Computed values

[r2SCAN meta-GGA] Ti2Ru3Sb2 (R3m): band gap pressure coefficient = -2.2 meV/GPa, calculated slope of E_g versus the natural logarithm of volume = 0.42 eV, calculated dE_g^dir/d ln V = -1.24 eV, bulk modulus −V(∂P/∂V) = 193 GPa
[r2SCAN+U] BaSrNbWO6 (F-43m): band gap pressure coefficient = -29.5 meV/GPa, calculated slope of E_g versus the natural logarithm of volume = 5.13 eV, calculated dE_g^dir/d ln V = 3.86 eV, logarithmic volume derivative of the magnetic moment = 0.52, bulk modulus −V(∂P/∂V) = 174 GPa
[r2SCAN+U] SnIn2MnO6 (R3, #146): band gap pressure coefficient = -4.0 meV/GPa, calculated slope of E_g versus the natural logarithm of volume = 0.66 eV, calculated dE_g^dir/d ln V = 0.66 eV, logarithmic volume derivative of the magnetic moment = 0.04, bulk modulus −V(∂P/∂V) = 165 GPa
[r2SCAN meta-GGA] iron indium sulfide (Fd-3m, #227): band gap pressure coefficient = -29.3 meV/GPa, calculated slope of E_g versus the natural logarithm of volume = 2.26 eV, calculated dE_g^dir/d ln V = 2.26 eV, logarithmic volume derivative of the magnetic moment = 0.11, bulk modulus −V(∂P/∂V) = 77.0 GPa